DFT results

Task: estimate the r2SCAN result for Ba2RhPt3As4 [P-4m2].
Answer: R(450 nm) 33 %, R(550 nm) 39 %, R(633 nm) 51 % and R(650 nm) 53 %

Task: estimate the r2SCAN result for La2NiIr4Ge3 [P-4m2].
Answer: Bader volume averaged over La sites 19.9 Å^3, Bader volume averaged over Ni sites 12.7 Å^3, Bader volume averaged over Ir sites 21.8 Å^3 and Bader volume averaged over Ge sites 14.5 Å^3

Task: estimate the r2SCAN+rVV10 result for La4Bi2S9 [Pnma].
Answer: energy above hull (E_hull) 13 meV per atom, E_coh 5.15 eV/atom, mass per unit volume 5.67 g/cm³ and formation energy with SOC -1.793 eV/atom

Q: What does r2SCAN give for NaMnVS3 [P-1]?
A: The heat of formation is -1.17 eV/atom.

Task: estimate the r2SCAN result for YWN3 [Cmcm].
Answer: B/G 2.02, speed of sound (longitudinal) 5.81 km/s, transverse acoustic velocity 3.17 km/s, Debye-averaged speed of sound 3.54 km/s, ΘD 441 K and minimum lattice thermal conductivity κ_min 1.2 W/(m K)

Task: estimate the r2SCAN+U result for Ce2SCl4 [C2/c].
Answer: energy above hull (E_hull) 5 meV per atom and mass per unit volume 4.15 g/cm³

Task: estimate the HSE06 result for CaCo2(P2O7)2 [P1].
Answer: calculated smallest valence-to-conduction band separation at the same k-point 2.51 eV

Q: What does r2SCAN shifted to the HSE06 gap + SOC give for Na5I4Cl [I4/mmm]?
A: The long-wavelength refractive index is 1.80, the high-frequency relative permittivity is 3.25, the real refractive index (589 nm) is 1.85, the optical anisotropy Δn in the long-wavelength limit is 0.003, the double refraction for 589 nm light is 0.003 and the Abbe no. is 26.

Task: estimate the r2SCAN result for Ag2Hf(BO3)2 [C2/m].
Answer: dNN(B–O) 1.36 angstrom, dNN(Hf–O) 2.05 angstrom and dNN(Ag–O) 2.55 angstrom

Task: estimate the r2SCAN result for CaIrGaSn [Cmc21].
Answer: imaginary part of the interband dielectric function at 0.5 eV 48, imaginary part of the interband dielectric function at 0.75 eV 33, imaginary part of the interband dielectric function at 1 eV 24, imaginary part of the interband dielectric function at 1.25 eV 21, imaginary part of the interband dielectric function at 1.5 eV 22 and imaginary part of the interband dielectric function at 2 eV 12

Task: estimate the r2SCAN+rVV10 result for GaAlSb2 [I-42d].
Answer: rate of change of the band gap with pressure 46.8 meV/GPa, calculated band gap volume deformation potential -2.66 eV and bulk modulus 56.8 GPa

Q: What does r2SCAN give for SrNi2Ge2 [P4/nmm]?
A: The imaginary part of the interband dielectric function at 0.5 eV is 65, the imaginary part of the interband dielectric function at 0.75 eV is 57, the imaginary part of the interband dielectric function at 1 eV is 34, the imaginary part of the interband dielectric function at 1.25 eV is 24, the imaginary part of the interband dielectric function at 1.5 eV is 15 and the imaginary part of the interband dielectric function at 2 eV is 9.6.

Task: estimate the r2SCAN result for Ca2ZrPt3Si4 [P-4m2].
Answer: Bader volume averaged over Ca sites 13.2 Å^3, Bader volume averaged over Zr sites 14.6 Å^3, Bader volume averaged over Pt sites 26.6 Å^3 and Bader volume averaged over Si sites 16.0 Å^3

Task: estimate the r2SCAN result for Au4InSn5 [Immm].
Answer: bulk elastic modulus 66 GPa

Task: estimate the r2SCAN+rVV10 shifted to the HSE06 gap result for CaAgZnCl5 [C2/c].
Answer: principal index of refraction at λ = 589 nm with vibration direction 4° from c 1.74, refractive index n for 589 nm light polarised nearly normal to the b–c plane 1.77 and real part of the refractive index for E ∥ b at 589 nm 1.79

Task: estimate the r2SCAN+rVV10 result for Ba6Pt2AuBr3 [C2/m].
Answer: heat of formation -1.42 eV/atom